{"compound": "LaF₃(0001) slab", "system": "reaction La* + 3 F* + 3 HNMe2(g) → La vacancy + La(NMe2)3(g) + 3 HF(g) at a top La atom (originally bonded to 9 F), 1.33 nm² surface cell", "method": "rev-vdW-DF2//r2SCAN+rVV10", "remark": "r2SCAN+rVV10 missed its lab check on which materials etch", "overall reaction energy per atom removed [eV]": 9.77}
{"compound": "HfF₄ bulk phase", "space_group": "C2/c", "system": "etch reaction HfF4(s) + 3 Hacac(g) → HfF(acac)3(g) + 3 HF(g)", "method": "ωB97M-V//r2SCAN+rVV10", "remark": "only r2SCAN+rVV10 has a lab check's verdict", "overall reaction energy per atom removed [eV]": 2.21}
{"compound": "InF₃(011̄2) slab", "system": "reaction In* + 3 F* + 2 H(Me2amd)(g) → In vacancy + InF(Me2amd)2(g) + 2 HF(g) (Me2amd = N,N'-dimethylacetamidinate) at a top In atom (originally bonded to 6 F), 1.17 nm² surface cell", "method": "rev-vdW-DF2//r2SCAN+rVV10", "remark": "r2SCAN+rVV10 missed its lab check on which materials etch", "overall reaction energy per atom removed [eV]": 3.56}
{"compound": "α-AlF₃(011̄2) carrying one AlF₃ adspecies", "system": "reaction Al* + 3 F* + 3 HNMe2(g) → Al(NMe2)3(g) + 3 HF(g) at the added Al atom (originally bonded to 5 F), 1.92 nm² surface cell", "method": "rev-vdW-DF2//r2SCAN+rVV10", "remark": "r2SCAN+rVV10 missed its lab check on which materials etch", "overall reaction energy per atom removed [eV]": 5.87}
{"compound": "amorphous Al₂O₃ with 7.2 F/nm²", "system": "reaction Al* + 3 F* + 3 CH4(g) → Al vacancy + Al(CH3)3(g) + 3 HF(g) at a top Al atom (originally bonded to 2 O and 2 F), 1.11 nm² surface cell", "method": "HSE06-D3(BJ)//r2SCAN+rVV10", "remark": "r2SCAN+rVV10 missed its lab check on which materials etch; one patch of a glass that a learned potential made; the surface is metastable, as it has a lower form", "overall reaction energy per atom removed [eV]": 8.79}
{"compound": "glassy AlOF", "system": "reaction Al* + 3 F* + 3 CH3OH(g) → Al vacancy + Al(OCH3)3(g) + 3 HF(g) at a top Al atom (originally bonded to 4 F and 2 O), reconstructed surface, 1.39 nm² cell", "method": "HSE06-D3(BJ)//r2SCAN+rVV10", "remark": "r2SCAN+rVV10 missed its lab check on which materials etch; one site of one small amorphous model", "overall reaction energy per atom removed [eV]": 6.75}
{"compound": "5-fold site on the GaF₃(011̄2) surface", "system": "reaction Ga* + 3 F* + HCOOH(g) → Ga vacancy + GaF2(HCOO)(g) + HF(g) at a top Ga atom (originally bonded to 5 F), 2.01 nm² surface cell", "method": "rev-vdW-DF2//r2SCAN+rVV10", "remark": "r2SCAN+rVV10 missed its lab check on which materials etch", "overall reaction energy per atom removed [eV]": 3.35}
{"compound": "CuCl2(001)", "system": "reaction Cu* + 2 Cl* + C2H6(g) → Cu vacancy + CuCl(C2H5)(g) + HCl(g) at a top Cu atom (originally bonded to 4 Cl), 1.67 nm² cell", "method": "r2SCAN+rVV10", "remark": "this method missed its lab check on which materials etch; a lower magnetic state may exist", "overall reaction energy per atom removed [eV]": 4.94}
{"compound": "CoCl₂(101̄4) slab", "system": "reaction Co* + 2 Cl* + 2 pyridine(g) → Co vacancy + CoCl2(py)2(g) (py = pyridine) at a top Co atom (originally bonded to 5 Cl), 1.49 nm² surface cell", "method": "RPBE//r2SCAN+rVV10", "remark": "not checked against measurements", "overall reaction energy per atom removed [eV]": -0.86}
{"compound": "NiCl₂(101̄4) slab", "system": "reaction Ni* + 2 Cl* + 2 CH3OH(g) → Ni vacancy + Ni(OCH3)2(g) + 2 HCl(g) at a top Ni atom (originally bonded to 5 Cl), 1.44 nm² surface cell", "method": "HSE06-D3(BJ)//r2SCAN+rVV10", "remark": "r2SCAN+rVV10 missed its lab check on which materials etch", "overall reaction energy per atom removed [eV]": 4.86}
{"compound": "BaF₂(111) slab", "system": "reaction Ba* + 2 F* + 2 Hacac(g) → Ba vacancy + Ba(acac)2(g) + 2 HF(g) at a top Ba atom (originally bonded to 7 F), 1.48 nm² surface cell", "method": "rev-vdW-DF2//r2SCAN+rVV10", "remark": "r2SCAN+rVV10 missed its lab check on which materials etch", "overall reaction energy per atom removed [eV]": 5.18}
{"compound": "ZrF₄ bulk phase", "space_group": "C2/c", "system": "etch reaction ZrF4(s) + TMEDA(g) → ZrF4(TMEDA)(g) (TMEDA = tetramethylethylenediamine)", "method": "r2SCAN+rVV10", "overall reaction energy per atom removed [eV]": 0.55}